Calculated properties

[r2SCAN ΔSCF on r2SCAN+rVV10 geometries] bare Mo(110), Mg atom (bonded to 4 C, and to 3 Mo of the surface) of intact adsorbed MgCp2, coverage 0.89 per nm² (remark: its lab check passed, but had no case like this; partly dissociated, with a bond stretched by over 18%; its calibration, in a metal, may not carry over): EB(Mg 2p3/2) (EF = 0, calibrated to one experimental line) = 49.79 eV